Q: What does r2SCAN+rVV10 give for InTaS4 (P1)?
A: The mass density is 5.31 g/cm³, the decomposition energy ΔE_d (compound minus competing phases) is 40 meV per atom, the cohesive energy per atom is 4.79 eV atom⁻¹ and the D(E_F) is 0.17 per eV per atom.

Q: What does r2SCAN+rVV10 give for hexagonal sodium strontium antimonide (NaSrSb) (P-62m, #189)?
A: The mass density is 4.09 g/cm³, the decomposition energy ΔE_d (compound minus competing phases) is -79 meV per atom and the cohesive energy per atom is 2.99 eV atom⁻¹.